{"compound": "MgZnO2", "space_group": "P4/mmm, #123", "system": "(100) plane strained biaxially by -0.75%", "method": "rigid-ion Morse (force field)", "strain energy per atom [meV atom⁻¹]": 1.197, "average in-plane stress (σ_xx + σ_yy)/2 (tensile > 0) [GPa]": -2.778}
{"compound": "TaNb2N3", "space_group": "R32, #155", "system": "-3% biaxial strain parallel to (0001), zero out-of-plane strain", "method": "DFT (PBEsol)", "strain energy per atom [meV atom⁻¹]": 55.48, "average in-plane stress (σ_xx + σ_yy)/2 (tensile > 0) [GPa]": -29.33}
{"compound": "InAuO", "space_group": "Cmme", "system": "-0.75% biaxial strain in the (001) plane", "method": "MACE-MPA-0 (machine-learned potential)", "strain energy per atom [meV atom⁻¹]": 0.316, "average in-plane stress (σ_xx + σ_yy)/2 (tensile > 0) [GPa]": -0.315}
{"compound": "orthorhombic perovskite BaTiO3", "system": "(010) plane strained biaxially by +0.75%", "method": "DFT (PBEsol)", "strain energy per atom [meV atom⁻¹]": 1.258, "average in-plane stress (σ_xx + σ_yy)/2 (tensile > 0) [GPa]": 2.396}